First-principles data

[r2SCAN+U+rVV10] CsTl2Mn3Cl9 (R-3m): largest on-site spin moment (sphere-integrated) = 4.45 μ_B
[r2SCAN+rVV10] Br10CoY6 (P-1): largest on-site spin moment (sphere-integrated) = 0.40 μ_B
[DFT-r2SCAN] Al2SbTi5 (I4/mcm): largest on-site spin moment (sphere-integrated) = 0.48 μ_B, energy change from the most favourable altermagnetic order to the most favourable competing order = -8.6 meV per magnetic atom
[DFT-r2SCAN] Fe2Pt2Rh7 (P-1): largest on-site spin moment (sphere-integrated) = 3.38 μ_B
[r2SCAN+U] O7RaSi2V (I4/mmm): largest on-site spin moment (sphere-integrated) = 0.70 μ_B
[DFT-r2SCAN] InLaMnS3 (Pnma): largest on-site spin moment (sphere-integrated) = 4.05 μ_B, energy change from the most favourable altermagnetic order to the most favourable competing order = -55 meV per magnetic atom
[r2SCAN+U+rVV10] Br4CoRbTl (P2_1/m): largest on-site spin moment (sphere-integrated) = 2.58 μ_B
[DFT-r2SCAN] EuCmV2O8 (I-4m2): largest on-site spin moment (sphere-integrated) = 6.40 μ_B
[DFT-r2SCAN] Sb2Ti6V (P-62m): largest on-site spin moment (sphere-integrated) = 0.51 μ_B
[r2SCAN+rVV10] AmFr2I6In (Fm-3m): largest on-site spin moment (sphere-integrated) = 6.38 μ_B
[r2SCAN+U] BaCaCuF6 (Imma): largest on-site spin moment (sphere-integrated) = 0.81 μ_B, average spin splitting in the highest 1 eV of occupied states = 0.016 eV, average spin splitting in the lowest 1 eV of unoccupied states = 0.012 eV, energy change from the most favourable altermagnetic order to the most favourable competing order = 0.1 meV per magnetic atom
[DFT-r2SCAN] AlCo2Zn (Fm-3m): largest on-site spin moment (sphere-integrated) = 0.70 μ_B
[r2SCAN+rVV10] AmCe5P6 (C2/m): largest on-site spin moment (sphere-integrated) = 6.17 μ_B
[r2SCAN+U] K2CrCl5·H2O (Pnma): largest on-site spin moment (sphere-integrated) = 2.50 μ_B, energy change from the most favourable altermagnetic order to the most favourable competing order = -0.6 meV per magnetic atom
[DFT-r2SCAN] F6K2Os (P-3m1): largest on-site spin moment (sphere-integrated) = 1.04 μ_B
[DFT-r2SCAN] CaYSc (C2/m): largest on-site spin moment (sphere-integrated) = 0.22 μ_B